monoclinic ordered Hf0.5Ti0.5MoO4 in No. 10, +1.5% axial strain in the [001] direction by SevenNet-l3i5 (machine-learned potential) → energy relative to the unstrained cell 0.887 meV/atom, uniaxial stress, positive in tension 1.604 GPa
orthorhombic CsGaOS in No. 25 by MACE-MPA-0 (machine-learned potential) → volume 24.3 Å³/atom